Calculations on MgZrRhIn (space group F-43m) with PET-OMat-S (machine-learned potential) yield a formation energy of -0.40 eV per atom.
With SCAN, we obtain for orthorhombic Lu2S2Se (space group Immm) (remark: doubtful: it includes the strain energy of another functional's geometry) a formation energy of -2.21 eV per atom.